amorphous SiO2 with 4.1 OH per nm², reaction O-H* + Si(OH)(OtBu)3 → O-Si(OH)(OtBu)2* + tBuOH (Si(OH)(OtBu)3 = tris(tert-butoxy)(hydroxy)silane), 1.45 nm² cell, gas at 10 Pa by transition-state theory on optB88-vdW//r2SCAN+rVV10 (remark: r2SCAN+rVV10 missed its lab check on sticking probabilities; one patch of a glass that a learned potential made; the slab has a lower form; with estimated vibrations) => log10 of the net rate per site in s⁻¹, ignoring competing reactions (150 °C) -6.3, log10 of the net rate per site in s⁻¹, ignoring competing reactions (250 °C) -2.9, log10 of the net rate per site in s⁻¹, ignoring competing reactions (350 °C) -1.9, log10 of the net rate per site in s⁻¹, ignoring competing reactions (450 °C) -2.3
a-Al2O3 (7.2 OH/nm²), reaction EtOH → OEt* + H* (by O-H scission; EtOH = ethanol), 1.11 nm² cell, gas at 10 Pa by transition-state theory on r2SCAN+rVV10 (remark: this method missed its lab check on sticking probabilities; one patch of a glass that a learned potential made; the product can fall back, so it assumes a further step that takes 1 s; the product is barely a minimum; the slab has a lower form; with estimated vibrations) => log10 of the net rate per site in s⁻¹, ignoring competing reactions (150 °C) -6.5, log10 of the net rate per site in s⁻¹, ignoring competing reactions (250 °C) -7.6, log10 of the net rate per site in s⁻¹, ignoring competing reactions (350 °C) -8.6, log10 of the net rate per site in s⁻¹, ignoring competing reactions (450 °C) -9.2
clean (0001) surface of ruthenium, reaction Hf(OtBu)4 → Hf(OtBu)3* + OtBu* (Hf(OtBu)4 = tetrakis(tert-butoxo)hafnium) at a full inhibitor layer of bis(dimethylamino)dimethylsilane (bound by SiMe2(NMe2)2 → SiC6H17N2* + ½ H2; 1.9 per nm²), 1.57 nm² cell, gas at 10 Pa by transition-state theory on rev-vdW-DF2//r2SCAN+rVV10 (remark: not checked against measurements; from a constrained structure, not a true saddle; the final products' energy is unknown; the inhibitors move aside, over an unknown barrier; with estimated vibrations) => log10 of the net rate per site in s⁻¹, ignoring competing reactions (150 °C) -47.9, log10 of the net rate per site in s⁻¹, ignoring competing reactions (250 °C) -39.8, log10 of the net rate per site in s⁻¹, ignoring competing reactions (350 °C) -34.2
a-HfO2 (6.7 OH/nm²), reaction [C6H6N]* + HfCp(NMe2)3 → NMe2* + [C6H6N]Hf(C5H5)(NMe2)2 (HfCp(NMe2)3 = (cyclopentadienyl)tris(dimethylamido)hafnium) at a full inhibitor layer of aniline (bound by aniline + OH* → C6H6N* + H2O; 4.2 per nm²), 1.19 nm² cell, gas at 10 Pa by transition-state theory on ωB97M-V//r2SCAN+rVV10 (remark: not checked against measurements; from a constrained structure, not a true saddle; one patch of a glass that a learned potential made; the final products' energy is unknown; with estimated vibrations) => log10 of the net rate per site in s⁻¹, ignoring competing reactions (150 °C) -39.3, log10 of the net rate per site in s⁻¹, ignoring competing reactions (250 °C) -33.2, log10 of the net rate per site in s⁻¹, ignoring competing reactions (350 °C) -29.0
a-Si3N4 with an areal density of 4.3 per nm² for NH2 and 4.3 per nm² for NH, reaction N-[C6H12BO2]* + MoCl5 → N-MoCl4* + [C6H12BO2]Cl at a full inhibitor layer of pinacolborane (bound by HBpin + H* → BC6H12O2* + H2; 1.7 per nm²), 1.16 nm² cell, gas at 10 Pa by transition-state theory on optB88-vdW//r2SCAN+rVV10 (remark: not checked against measurements; its edge-sharing tetrahedra may be unusually reactive; one patch of a glass that a learned potential made; the slab has a lower form; with estimated vibrations) => log10 of the net rate per site in s⁻¹, ignoring competing reactions (250 °C) -11.7, log10 of the net rate per site in s⁻¹, ignoring competing reactions (400 °C) -9.3, log10 of the net rate per site in s⁻¹, ignoring competing reactions (550 °C) -7.8
clean (110) surface of tungsten, reaction Mo(CO)6 → Mo(CO)5* + CO*, 1.13 nm² cell, gas at 10 Pa by transition-state theory on rev-vdW-DF2//r2SCAN+rVV10 (remark: this method missed its lab check on sticking probabilities; from a constrained structure, not a true saddle; the adsorbed molecule has a nearly broken bond; with estimated vibrations) => log10 of the net rate per site in s⁻¹, ignoring competing reactions (150 °C) 4.2, log10 of the net rate per site in s⁻¹, ignoring competing reactions (250 °C) 4.1, log10 of the net rate per site in s⁻¹, ignoring competing reactions (350 °C) 4.1, log10 of the net rate per site in s⁻¹, ignoring competing reactions (450 °C) 4.0